Simulation summary

[DFT-HSE06] BiMnSe3 in P21/m, No. 11: calculated band gap in one spin channel = 1.37 eV
[DFT-HSE06] Cs2URe3O12 in R-3m: calculated band gap in one spin channel = 2.69 eV
[DFT-HSE06] Cs4PaNp3S12 in Im-3m, No. 229: calculated band gap in one spin channel = 2.57 eV
[DFT-HSE06] CuIn2Se2S2 in C2, No. 5: calculated band gap in one spin channel = 1.99 eV